Formula & Space group & Method & Result \\
\hline
triclinic BiSbO$_4$(OH)$_2$ & P1, #1 & r2SCAN+D4 & modulus of elasticity in shear 24 GPa; modulus of elasticity 62 GPa \\
cubic Zn$_6$CF$_{16}$ & I$\bar{4}$3m, #217 & DFT-HSE06 & calculated lowest direct bandgap 6.82 eV \\